DFT results

According to one-shot HSE06 on r²SCAN+rVV10 orbitals and geometries, a vacuum-separated HfO2 (-111) slab containing 5 cation layers and constructed from the monoclinic structure (space group P21/c) (NH substituted for O on both faces, 4 per face per 44 Å² cell) (remark: not checked against measurements; sensitive to the arrangement of H; the k-mesh can miss a band edge) has a χ (bulk CBM, two-surface average) of -0.12 eV.
At the one-shot HSE06 on r²SCAN+rVV10 orbitals and geometries level, a slab model of the antipolar orthorhombic Pbca Hf0.5Zr0.5O2 (211) surface (free-standing, 5 cation layers) (bare slab biaxially strained by -3%, Hf and Zr on alternating cation planes, indices based on a 10.0 × 5.2 × 5.1 Å unit cell) (remark: not checked against measurements; the k-mesh can miss a band edge) shows a χ (from bulk CBM, face with higher E_vac) of 2.73 eV and a χ (bulk CBM, lower-E_vac side) of 2.07 eV.
According to one-shot HSE06 on r²SCAN+rVV10 orbitals and geometries, an unsupported 4-cation-layer slab model of the rutile (P42/mnm) TiO2 (110) surface (2×1 lateral cell, per face 1 × 3 O taken out and 1 × 2 N put in their place, per 38 Å² cell) (remark: not checked against measurements; one-shot gaps come out too wide in this compound; the k-mesh can miss a band edge) has a χ (bulk CBM, two-surface average) of 3.43 eV.
At the one-shot HSE06 on r²SCAN+rVV10 orbitals and geometries level, a substrate-free (0001) slab of 4 cation planes cut from hexagonal La2O3 (space group P-3m1) (each face with 3 O swapped for NH per 53 Å² cell, 2 × 2 lateral supercell, indexing cell 3.9 × 3.9 × 6.1 Å) (remark: not checked against measurements; sensitive to the arrangement of H; the k-mesh can miss a band edge) shows a χ (bulk CBM, two-surface average) of 0.69 eV.